{"formula": "bare Pt(111) surface", "case": "one impact of a neutral 6.8 eV Xe atom, 30° off-normal incidence, aimed along a line 1.34 Å from one top-layer Pt atom and 1.09 Å from another, substrate temperature 0 K, at the instant of maximum force on the projectile", "xc": "r2SCAN+rVV10 on r2SCAN geometries", "remark": "not checked against measurements; one trajectory, not a mean", "potential energy (relative to the slab at rest and the projectile far away) [eV]": 2.83}
{"formula": "bare W(100) surface", "case": "one impact of a neutral 8 eV He atom, incident along the normal, on a line that passes 0.35 Å from W 1.5 Å below the top and 1.87 Å from W 3.1 Å below the top, slab at 0 K, at the moment of the greatest force on the projectile", "xc": "PBEsol on r2SCAN geometries", "remark": "not checked against measurements; one trajectory, not a mean", "potential energy (relative to the slab at rest and the projectile far away) [eV]": 6.75}
{"formula": "(100)-oriented Si slab with a 2×1 reconstruction and every dimer atom singly terminated by F", "case": "one impact of a neutral 25 eV Ar atom, incident along the normal, aimed at a point 0.1 Å from the highest atom, which is F, on a line that passes 0.11 Å from F 1.5 Å above the top and 0.60 Å from Si at the top, slab at 0 K, at the moment of the greatest force on the projectile", "xc": "RPBE on r2SCAN geometries", "remark": "not checked against measurements; one trajectory, not a mean", "potential energy (relative to the slab at rest and the projectile far away) [eV]": 11.90}
{"formula": "graphite(0001)", "case": "one impact of a neutral 5 eV Ar atom, incident at 45° from the normal, on a line that passes 1.47 Å from C at the top and 0.92 Å from C at the top, slab at 0 K, at the moment of the greatest force on the projectile", "xc": "PBEsol on r2SCAN geometries", "remark": "not checked against measurements; one trajectory, not a mean", "potential energy (relative to the slab at rest and the projectile far away) [eV]": 1.70}
{"formula": "surface-fluorinated monoclinic HfO₂(-111) (F areal density 18.3 nm⁻²)", "case": "one impact of a neutral 25 eV F atom, incident along the normal, on a line that passes 1.14 Å from F 1.0 Å above the top and 1.30 Å from Hf 0.5 Å below the top, slab at 0 K, at the moment of the greatest force on the projectile", "xc": "r²SCAN", "remark": "not checked against measurements; one trajectory, not a mean", "potential energy (relative to the slab at rest and the projectile far away) [eV]": 11.55}
{"formula": "two-dimensional MoS₂ monolayer", "case": "one impact of a neutral 25 eV H atom, incident along the normal, aimed at a point 0.1 Å from the highest Mo atom, on a line that passes 1.77 Å from S at the top and 1.80 Å from S at the top, slab at 0 K, at the moment of the greatest force on the projectile", "xc": "r²SCAN", "remark": "not checked against measurements; one trajectory, not a mean", "potential energy (relative to the slab at rest and the projectile far away) [eV]": 24.51}
{"formula": "Cl-terminated Si₀.₅Ge₀.₅(100)-(2×1) (one Cl per dimer atom)", "case": "one impact of a neutral 25 eV Ar atom, incident along the normal, aimed at a point 0.1 Å from the highest atom, which is Cl, on a line that passes 0.10 Å from Cl 2.0 Å above the top and 0.75 Å from Ge at the top, slab at 0 K, at the moment of the greatest force on the projectile", "xc": "r2SCAN+rVV10 on r2SCAN geometries", "remark": "not checked against measurements; one trajectory, not a mean", "potential energy (relative to the slab at rest and the projectile far away) [eV]": 13.96}